Calculated properties

ordered GeSe0.75S0.25 (space group P-1) was studied in r²SCAN+D4, where its theoretical E_P at the smallest direct gap equals 0.22 eV.
Within r²SCAN, O31 Sn16 (space group Fmm2) (gap: G0W0, wavelength: 589, thickness: 500) is found to have a theoretical E_P at the smallest direct gap of 1.29 eV.
Ge1 Mg1 Na1 Te3 (space group P-31m) (gap: HSE06, wavelength: 248, thickness: 500) was studied in r²SCAN, where its theoretical E_P at the smallest direct gap equals 0.00 eV.
Lu2CuO4 (space group I4/mmm) was studied in r²SCAN+U, where its theoretical E_P at the smallest direct gap equals 0.02 eV, its theoretical absorption onset offset E_onset − E_g equals 0.89 eV, its 589 nm birefringence equals 1.267 and its refractive index at 589 nm equals 2.95.
N3 Ta1 Zn2 (space group Imm2) (gap: HSE06, wavelength: 589, thickness: 500) was studied in r²SCAN, where its theoretical E_P at the smallest direct gap equals 1.96 eV.
Ga4 Se5 Zn1 (space group Cmcm) was studied in r²SCAN, where its theoretical E_P at the smallest direct gap equals 2.27 eV.
Within r²SCAN, As4 Cs8 K1 Sb4 Y1 Zr3 (space group C2) is found to have a theoretical E_P at the smallest direct gap of 0.00 eV.
As2 I12 Mg3 (space group P-3) was studied in r²SCAN, where its theoretical E_P at the smallest direct gap equals 0.39 eV.
rock-salt thallium bromide was studied in r²SCAN, where its theoretical E_P at the smallest direct gap equals 1.33 eV.
Zn4Ga2Te5 (space group I41/amd) (gap: HSE06, wavelength: 918, thickness: 500) was studied in r²SCAN+rVV10, where its theoretical E_P at the smallest direct gap equals 1.40 eV.
Cr1 Fe2 O6 V1 (space group R3) was studied in r²SCAN+U, where its theoretical E_P at the smallest direct gap equals 0.02 eV, its theoretical absorption onset offset E_onset − E_g equals 0.08 eV, its 589 nm birefringence equals 0.013 and its refractive index at 589 nm equals 2.75.
Ga1 In2 Se3 Si1 (space group P-3m1) was studied in r²SCAN, where its theoretical E_P at the smallest direct gap equals 2.72 eV.
Al1 Ga1 Te3 (space group Cmc2_1) (gap: HSE06, wavelength: 589, thickness: 500) was studied in r²SCAN, where its theoretical E_P at the smallest direct gap equals 0.07 eV.
Within r²SCAN, Hg5S4O14 (space group C2) (gap: HSE06, wavelength: 589, thickness: 500) is found to have a theoretical E_P at the smallest direct gap of 1.57 eV.
Fe1 O3 V1 (space group R3c) was studied in r²SCAN+U, where its theoretical E_P at the smallest direct gap equals 0.02 eV, its theoretical absorption onset offset E_onset − E_g equals 0.22 eV, its 589 nm birefringence equals 0.022 and its refractive index at 589 nm equals 2.21.
Within r²SCAN, Ca1 Se2 Si2 (space group P-3m1) is found to have a theoretical E_P at the smallest direct gap of 0.99 eV.